Computed values

Crystal  Space group  System  Functional  Remark  Result
Cd3Zn5O8  P3m1  Al substituting for Zn (site 5 of 5), 1 in 15  SOGGA  doubtful: it includes the strain energy of another functional's geometry  substitution energy -3.4 eV
Zn₆S₅Te  R3  Cl incorporated on the S sublattice (ClS) (site 3 of 3), site fraction 1/20  r²SCAN+D3(BJ)-ATM  doubtful: it includes the strain energy of another functional's geometry  substitution energy 2.0 eV
LiTcF₆  Fm3̄m  neutral vacant Li site (VLi), 32-atom cell, chemical potentials of the pure elements  SevenNet-l3i5 (machine-learned potential)  -  formation energy 5.2 eV
Ga₆NP₃As₂  Pm  neutral vacant As site (VAs) (site 1 of 2), 24-atom simulation cell  DFT-LDA  doubtful  net spin moment of the cell 0.000 μB; largest spin moment on one atom 0.000 μB
Ga₃Al₂N₃Sb₂  Cm  -  r2SCAN meta-GGA  -  density of states within about 0.4 eV of the Fermi level 0.103 states/eV per atom
Fe₂Co₅Ge  Pbam  -  DFT (PBEsol)  -  longitudinal speed of sound in a polycrystal 6.010 km/s; transverse speed of sound in a polycrystal 3.056 km/s; elastic Debye temperature 461.3 K
Mg₂LaSi₂  P4/mmm  neutral Si self-interstitial (Siᵢ), 40-atom cell, chemical potentials of the pure elements  r²SCAN+SOC  doubtful: it includes the strain energy of another functional's geometry  formation energy 2.5 eV
VNiP  P6̄2m  neutral vacant Ni site (Va_Ni), 27-atom simulation cell  DFT (PBEsol)  -  density of states within about 0.4 eV of the Fermi level 0.938 states/eV per atom